Simulation summary

When BaO (NaCl type, Fm-3m) is measured, the smallest direct gap is 3.98 eV (single crystal, 2 K, direct gap at X point). B3PW91 gives NiAs-type BaO a computed smallest direct gap of 4.010 eV.

In the lab, HfO2 (phase not stated) shows a smallest direct gap of 5.9 eV. LAK gives cubic HfO2 [Fm-3m] a computed smallest direct gap of 4.588 eV.

revPBE gives orthorhombic Ga₃AsSb₂ [Imm2, no. 44] (under +1.8% shear between [010] and [001]) (remark: doubtful: the gap is so narrow that the bands may be crossed or inverted) a computed smallest direct gap of 0.018 eV.

HSE06@PBE gives orthorhombic Li₃AsO₄ [Pmn2₁, no. 31] (+2.4% strain along [001], no Poisson relaxation) a computed smallest direct gap of 6.175 eV.

GLLB-SC gives NaCO2 [P21/c] (+1% uniaxial strain along [010]) a computed smallest direct gap of 5.707 eV.

r2SCAN predicts that orthorhombic Li₂PtO₂ [Immm, no. 71] has a computed smallest direct gap of 2.471 eV.

HSE06+D3(BJ) predicts that rhombohedral Mg₂AsI [R3m, no. 160] has a computed smallest direct gap of 1.520 eV.

PBE predicts that MgHgZn3S5 [R3m] has a computed smallest direct gap of 0.935 eV.